Calculated properties

Compound; Space group; Case; lab value; Method; Calculated band gap [eV]
NbYO4 (001) surface; P2/c; 13.1 Å film; bulk NbYO4 (C2/c): optical gap 4.1 eV (absorbance spectrum); revPBE; 3.4
HfSiO4; Pmma; -; HfSiO4 (amorphous): band gap 6.0 eV; vdW-DF-cx; 4.6